Computed values

With r²SCAN, we obtain for B6 O18 Sc1 Sr6 Y1 (R3̄) a calculated band gap E_g of 5.25 eV.